DFT results

4H-SiC [P63mc], Zr on Si's site, 4H polytype, quasi-cubic (k) Si site, neutral, averaged over directions by HSE06 (partly with r²SCAN force constants) + T-matrix and Boltzmann transport (remark: the same calculation in r2SCAN missed its lab check; from a small supercell, whose images affect the defect strongly) → defect density required to reduce the lattice thermal conductivity by 10% at 300 K 1.1e+18 cm⁻³, defect density required to reduce the lattice thermal conductivity by 50% at 300 K 4e+19 cm⁻³